First-principles data

non-spin-polarized r²SCAN+rVV10//rev-vdW-DF2 in VASP run on dissociation of adsorbed CHCHCHCHCH to adsorbed CHCHCH and C₂H₂ on CoSi₂(110) (remark: the same calculation in rev-vdW-DF2 missed its lab check; these minima needn't be the lowest) finished: forward activation energy from the local minimum immediately preceding the transition state = 0.607 eV, reverse barrier height measured from the first local minimum past the saddle point = 1.090 eV